First-principles data

We ran RPBE//rev-vdW-DF2 on CH3CHOH adsorbed on Mo(110) precovered with 10.7 O per nm² (1.12 nm² cell) (remark: the same calculation in rev-vdW-DF2 missed its lab check on clean surfaces; the layer has a lower arrangement that the search missed) and found that its ΔE_f (vs. CH4(g), H2O(g), H2(g)) is 2.43 eV.
We ran HISS on V_O near the a-SiO2/β-Ga2O3(-201) interface (6.1 Å into the β-Ga2O3 from interface 1, at a site bonded to 4 Ga, Fermi level at the VBM of β-Ga2O3, against O2 molecules) (remark: one site in one model; not checked against measurements) and found that its ΔE_f, charge state +1 is 1.94 eV and its ΔE_f, charge state 0 is 5.33 eV.
When CH2OH on Cp-precovered Ir(111) (1.9 Cp/nm²) (cell cross-section 1.61 nm^2) is calculated with optB88-vdW//rev-vdW-DF2 (remark: the same calculation in rev-vdW-DF2 missed its lab check on clean surfaces; the layer has a lower arrangement that the search missed), the ΔE_f (vs. CH4(g), H2O(g), H2(g)) is 0.87 eV.
When RhO(chd) adsorbed on Rh(100) (chd: 1,3-cyclohexadiene) is calculated with rev-vdW-DF2 (remark: this method missed its lab check), the formation energy referenced to solid Rh and gas-phase CH4, H2O and H2 is 5.12 eV.
We ran optB88-vdW//rev-vdW-DF2 on CHC(C)N adsorbed on Co/Si-terminated CoSi2(110) (remark: the same calculation in rev-vdW-DF2 missed its lab check) and found that its ΔE_f (vs. CH4(g), NH3(g), H2(g)) is 3.93 eV.
When PF2 adsorbed on the Al/Ru-terminated RuAl(110) surface is calculated with RPBE//rev-vdW-DF2 (remark: the same calculation in rev-vdW-DF2 missed its lab check), the ΔE_f (vs. HF(g), PH3(g), H2(g)) is -2.29 eV.